DFT results

transition-state theory on HSE06-D3(BJ)//r2SCAN+rVV10 predicts that the reaction H* + H* → H2(g) (recombinative desorption; both atoms leave one Si atom) with both atoms from the first of two neighbouring top atoms that aren't dimerised (SiH-H and GeH-H) on H-covered Si(001)-2×1 (2.36 nm² cell) (remark: r2SCAN+rVV10 missed its lab check on barriers) has a log k (base 10, s⁻¹), 400 °C of -0.7, a log k (base 10, s⁻¹), 600 °C of 2.6, a log k (base 10, s⁻¹), 800 °C of 4.6 and a log k (base 10, s⁻¹), 1000 °C of 6.1.
r2SCAN+rVV10 predicts that Au ad-cluster of 5 atoms on Ru(0001) (lowest flat-lying form) has a minimum Au–Au distance within the cluster of 2.79 Å, a shortest adsorbate–Ru(surface) distance of 2.68 Å, a Bader charge transfer from the cluster to the support (positive when the cluster loses electrons) of -1.04 e, a sum of the Hirshfeld spin moments of the cluster atoms of 0.0 Bohr magnetons and a cluster/support interaction energy with the isolated cluster kept at its adsorbed geometry (positive for attraction) of 10.82 eV.
HISS gives O interstitial defect in amorphous InGaZnO4, cooling rate = 3 K/ps (at a site where it rests at charge 0 as a peroxide ion, with O bonded to Ga at 1.98 Å, In at 2.13 Å, and O bonded to Zn at 2.01 Å, In at 2.23 Å) (remark: a learned potential made the glass; not checked against measurements, and a related check on crystals missed; a single hole may be bound too weakly; one site in one model) an effective correlation energy U of -0.28 eV.
PBEsol on rescaled r2SCAN geometries predicts that O interstitial migration in Os (P6_3/mmc) (remark: the same calculation in r2SCAN missed its lab check on diffusivities; reaching this path from the most stable site may cost more) has a 3D migration energy barrier Em without zero-point correction of 2.19 eV and an Em for 3D diffusion (incl. r2SCAN ZPE) of 2.14 eV.
r2SCAN predicts that a near-interface C dangling bond with three Si back-bonds at SiO2 on both polar faces of 4H-SiC, in model 2 (0.9 Å into the 4H-SiC from interface 2, the C face, (000-1), of 4H-SiC against SiO2) (remark: one site in one model; shallow levels aren't counted) has a favoured charge state with the Fermi energy at the 4H-SiC VBM of 0.00 e and a stable charge q for a Fermi energy at the 4H-SiC conduction-band edge of -1 e.
LAK on r2SCAN geometries predicts that a Zn atom (neighbours O at 1.94, 2.01, 2.05 and 2.11 Å; H at 1.73 Å; nearest metal Zn at 2.84 Å; 1.73 Å from the defect) at interstitial H (charge 0; as H on metal; nearest metals Zn at 1.7 Å, Zn at 1.8 Å, Zn at 3.0 Å, Zn at 3.2 Å and Zn at 3.3 Å) in amorphous oxide of Ga and Zn in the atomic ratio 1:5 (remark: a learned potential made the glass; the isotropic part lacks core polarization; this form is never the stable one in HSE06) has a ⁶⁷Zn Fermi contact coupling constant of -25.4 MHz, a smallest-magnitude principal component of the zinc-67 hyperfine interaction of -10.4 MHz, a principal ⁶⁷Zn hyperfine coupling constant of intermediate magnitude of -21.5 MHz and a ⁶⁷Zn HFC tensor principal value of greatest magnitude of -44.2 MHz.
non-spin-polarized r2SCAN+rVV10//rev-vdW-DF2 predicts that the reaction Ti(CH3C(CH2)CH3)(CH3)Cl2* → Ti(CH3)Cl2* + CH3C(CH2)CH3* on Al3Ti(110) (remark: the same calculation in rev-vdW-DF2 missed its lab check; these minima needn't be the lowest) has a forward activation energy from the local minimum immediately preceding the transition state of 0.215 eV and a reverse activation barrier from the local minimum immediately after the transition state of 0.155 eV.
RPBE on r2SCAN+rVV10 geometries predicts that single Ti atom on bicrystalline freestanding monolayer h-BN, 21.8° tilt boundary, 5-7 ring structure with B-B bonds (remark: the same calculation in r2SCAN+rVV10 missed its lab check) has an E_ads at the most favorable site, referenced to the isolated atom, positive for binding of 0.94 eV, a saddle-point energy for permeation relative to the free atom of 1.02 eV, an energy at the global minimum site vs. adatom on the pristine sheet of -0.57 eV and an ETS for penetration vs. adatom on the pristine sheet of 1.39 eV.
HSE06 gives interstitial F in a stack of amorphous HfO2 between TiN(001) electrodes with 5.2 extra O per nm² (2.3 Å inside the electrode from interface 1, 8.6×10¹³ per cm²) (remark: one site in one model; the defect moves or rebonds away from this site; only metastable here) a fluorine Bader charge of -0.89 e.
transition-state theory on ωB97M-V//r2SCAN+rVV10 predicts that the reaction O-SiH2(NEt2)* + H2O + H2O → O-SiH2(OH)* + HNEt2 + H2O (co-reactant's ligand exchange; following O-H* + SiH2(NEt2)2 → O-SiH2(NEt2)* + HNEt2; the grafted Si is bonded to one O of the surface) on α-cristobalite SiO2(101) with 4.9 single silanols per nm² (1.63 nm² cell) (remark: r2SCAN+rVV10 missed its lab check on barriers; a higher saddle may lie on the way) has a log10 k_ads→TS (k in s⁻¹) at 100 °C of -2.2, a log10 k_ads→TS (k in s⁻¹) at 200 °C of 0.6, a log10 k_ads→TS (k in s⁻¹) at 300 °C of 2.3 and a log10 k_ads→TS (k in s⁻¹) at 400 °C of 3.6.
r2SCAN molecular dynamics gives one impact of a neutral 5 eV F atom on W(110) without adsorbates (incident along the normal, aimed at a point 0.1 Å from the highest W atom, on a line that passes 0.10 Å from W at the top and 1.48 Å from W 2.1 Å below the top, slab at 0 K) (remark: one trajectory, not a mean) a d_max(F) below the top atom of the target (negative above it) of -1.39 Å and a nearest approach of the impinging particle to any tungsten atom of 1.38 Å.
rev-vdW-DF2 gives the reaction Ni(iPr-amd)* → Ni* + iPr-amd* on Al/Ni-terminated NiAl(110) (iPr-amd: N,N'-diisopropylacetamidinate) (remark: this method puts whole depositions too far uphill) a reaction energy relative to isolated adsorbed species, without coadsorbate interactions of 0.26 eV.
HSE06 ΔSCF on r2SCAN+rVV10 geometries gives a C atom (in C4H10Ga; bonded to 3 H and C; C-C 1.53 Å) of reacted GaEt3 (split into C4H10Ga (on Al and O) and C2H5 (on Al)) on bare alpha-Al2O3 (0001) (coverage 0.73 per nm²) (remark: not checked against measurements; other products may be lower) a BE(C 1s) − BE(C 1s of C bonded to 3 H and C in gaseous GaEt3) of 0.65 eV.
r2SCAN+rVV10 gives initially bare GaN(10-10), after adsorbing 6.1 HCl per nm² (0.99 nm² cell) a change in vacuum level on surface modification, aligned to the potential in the slab interior of 1.66 eV.
HISS gives a Si vacancy near the HfO2/Si(001) interface (3.1 Å into the Si from interface 1, the upper (001) face of Si against HfO2, at a site bonded to 4 Si) (remark: one site in one model; a metastable level in HSE06; the same calculation in HSE06 missed its lab check) a (-1/-2) charge transition level above the Si VBM of 1.34 eV.
LAK with a full core hole on r2SCAN geometries gives a hydroxyl's O at interstitial H (charge +1) in amorphous In-Ga-Zn oxide (In:Ga:Zn = 4:1:1) (remark: such values missed their lab check; a learned potential made the glass; some sites aren't minima in HSE06; some sites include a lasting rearrangement of the glass) a mean O K-edge absorption onset over 16 sites (cross-section threshold 0.25 Mb, 1 eV broadening, calibrated to the measured ZnO peak) of 533.33 eV, an O K-edge XANES onset energy (minimum across 16 sites, 0.25 Mb cross-section criterion, 1 eV broadening, energy scale aligned with the measured ZnO peak) of 532.81 eV, a 16-site maximum of the O K-shell photoabsorption threshold Eth (0.25 Mb crossing, 1 eV smearing, calibrated to the experimental ZnO peak position) of 533.97 eV, a standard deviation (1σ) of the O K-edge absorption onset over 16 sites of 0.30 eV, a mean O K-edge absorption onset over the 3 sites bonded to 2 In (cross-section threshold 0.25 Mb, 1 eV broadening, calibrated to the measured ZnO peak) of 533.01 eV and a mean O K-edge onset energy of the 5 sites coordinated by 2 In and 1 Zn (at a cross section of 0.25 Mb, 1 eV broadening, aligned to the experimental ZnO peak) of 533.30 eV.
r2SCAN+rVV10 predicts that a freestanding (011)-oriented HfO2 thin film 8 cation layers thick, cut from the ferroelectric orthorhombic Pca2_1 phase (polar axis c, with 3 × (O added as a peroxide) on each face per 37 Å² cell) (remark: not checked against measurements; rough) has an energy of an S = 1 state with respect to the S = 0 state of 3.5 eV.
r2SCAN predicts that an O atom (bonded to 3 In; 3.97 Å from the defect) at interstitial H (charge -1; as a hydroxyl; nearest metals In at 2.3 Å, In at 2.6 Å, In at 2.7 Å, In at 2.8 Å and In at 3.0 Å) in In2O3 with an amorphous structure (remark: not checked against measurements; a learned potential made the glass; it may ionize in a larger cell; metals trap two of the electrons, and in HSE06 such forms are almost never as stable as charge +1; includes a lasting rearrangement of the glass; without the cell's charged background, about 0.2 eV higher per unit of positive charge; with the core hole its sign may differ) has an O 1s BE shift (initial state only) vs. mean O BE of the defect-free film of -0.19 eV and an initial-state oxygen 1s core-electron binding energy minus that of the same atom without the defect of -0.21 eV.
r2SCAN+rVV10 gives an O atom (bonded to C and Ti; one of 4 alike) of gaseous tetraisopropoxotitanium (Ti(OiPr)4) (isolated molecule) an interatomic distance between bonded O and C atoms of 1.41 Å and an interatomic distance between bonded O and Ti atoms of 1.80 Å.
B2GP-PLYP-D3(BJ)//ωB97X-D3(BJ) gives the production of CH⁻ plus NH by dissociative attachment of a free electron to vapor-phase HCNH (parent molecule: iminomethyl radical) (remark: not checked against measurements) a thermodynamic energy threshold E_thr at 0 K of 5.77 eV.
r2SCAN gives polar orthorhombic (Pca21) Hf0.5Zr0.5O2 with Al on 3.12% of the cation sites and F on 1.56% of the anion sites (stress-free, one quasi-random Zr16Hf15AlO63F cell, uniform polarization reversal with oxygen crossing the cation planes, through Pbcm) (remark: the same calculation in r2SCAN+rVV10 missed its lab check; real films switch at far lower fields) a forward-switching intrinsic Ec, from the steepest gradient of the energy–polarization path of 14.4 MV/cm and an Ec (intrinsic, max. path slope, backward) of 14.4 MV/cm.
PBEsol on r2SCAN+rVV10 geometries predicts that a free-standing (01-11) film of 6 cation layers cut from hexagonal (P-3m1) La2O3 (indexed on a 3.9 × 3.9 × 6.1 Å cell, 2×1 cell, with 5 H2O taken up on each face per 55 Å² cell) (remark: not checked against measurements; sensitive to the arrangement of H) has a size of the vacuum-level shift from one face to the other of 0.00 eV.
PBEsol ΔSCF on HSE06 geometries gives the mean line of the regular Zr atoms inside the amorphous Hf0.5Zr0.5O2 in a stack of Hf0.5Zr0.5O2/SiO2 on Si(001) (remark: one small model of the interface) a difference of the Zr 3d binding energy from that of gaseous ZrF4 (the solid's counted from the valence band maximum of Si, and the gas's from the vacuum level) of -8.22 eV.
transition-state theory on rev-vdW-DF2//r2SCAN+rVV10 gives the reaction Zr(NMe2)4 → Zr(NMe2)3* + NMe2* (Zr(NMe2)4 = tetrakis(dimethylamido)zirconium) at a full inhibitor layer of acetic acid (bound by AcOH → C2H3O2* + ½ H2; 6.7 per nm²) on clean (111) facet of Cu (1.48 nm² cell, gas at 10 Pa) (remark: not checked against measurements; a surface atom is drawn up, over an unknown barrier; an unconfirmed saddle; the inhibitors move aside, over an unknown barrier; the product can fall back, so it assumes a further step that takes 1 s; with estimated vibrations) a log10(r_net / s⁻¹) per site at 150 °C, competing reactions neglected of -22.6, a log10(r_net / s⁻¹) per site at 250 °C, competing reactions neglected of -21.7 and a log10(r_net / s⁻¹) per site at 350 °C, competing reactions neglected of -21.0.
PBEsol + defect scattering theory predicts that a substitutional W atom (W_{Al}) in Al (Fm-3m) has a residual resistivity per atomic percent in the dilute limit of 7.42 μΩ cm per at.%.
HSE06 gives a substitutional H atom (H_{Ge}) in Ge (remark: an unsure finite-size correction; may be too deep; a charge may not be stable; this method missed its lab check on levels) a ZPL (h⁺ capture at q = -2) of 0.38 eV, a reorganisation energy λ for hole capture by a centre of charge -2 of 0.10 eV, a mean phonon energy of the q → q + 1 hole-capture transition with q = -2 of 27 meV, a lower-bound Huang-Rhys factor for capture of a hole by the defect with charge -2 of 3.6, a classical barrier for nonradiative hole capture in charge state -2 of 0.21 eV and a PL peak position for radiative hole capture by the -2 charge state of 0.29 eV.
ωB97M-V//ωB97X-D3(BJ) gives the gas-phase ion-pair formation e⁻ + NbCl5(AsH3) → NbCl4(AsH3)⁺ + Cl⁻ + e⁻ (remark: not checked against measurements) a thermodynamic energy threshold E_thr at 0 K of 6.79 eV.
LDA on r2SCAN+rVV10 geometries predicts that a shorted capacitor of wurtzite Al0.67Sc0.33N (0001) between Ru(0001) electrodes (6 cation planes thick, ordered alloy with zigzag chains of the rarer cation, hcp Ru strained to fit the film, abrupt single-domain model) (remark: not checked against measurements; the film is so thin that its interfaces distort its middle) has an electric field across the film thickness (negative when opposing the polarisation) of 3.8 MV/cm.
rev-vdW-DF2 gives scission of CH3CH(O)CH2NC* into CH2CH(O)CH2NC* and H* on the (100) face of the δ phase of Ni2Si terminated by Ni (axes b < a < c) a d(C–H) at the transition state for the bond being cleaved of 1.70 Å, a magnitude of the TS imaginary frequency with the slab atoms held fixed of 782 cm⁻¹, a q_Bader(ads) at the TS of -1.04 e and a zero-point vibrational energy correction to the forward reaction barrier of -0.14 eV.
PBE0-D3(BJ)//ωB97X-D3(BJ) gives the gas-phase dissociative ionization e⁻ + In(Me-amd) → In + Me-amd⁺ (rearranged) + 2 e⁻ (Me-amd: N,N'-dimethylacetamidinato) (remark: not checked against measurements) a thermodynamic energy threshold E_thr at 0 K of 11.33 eV.
r2SCAN+rVV10 gives layered hexagonal GaN doped with 16.7 cat% B, held flat (clamped to the wurtzite phase's (0001) plane at +3% biaxial strain, one quasi-random Ga40B8N48 cell) (remark: not checked against measurements) a lattice constant a of 3.162 Å and a c-axis lattice constant of 5.030 Å.
ωB97X-D3(BJ) predicts that gaseous Mo(C4H6)(CO)2⁺ (doublet, cation of: (butadiene)dicarbonylmolybdenum) (remark: a ground state's spin is unsure) has a Hirshfeld charge on Mo of 0.63 e, a Hirshfeld charge on the butadiene ligand of 0.22 e, a minimum Hirshfeld charge on a single CO ligand of 0.04 e, a most positive Hirshfeld charge on a single CO ligand of 0.12 e, a Hirshfeld atomic spin population of molybdenum of 0.84 and a Hirshfeld spin population on the butadiene ligand of 0.03.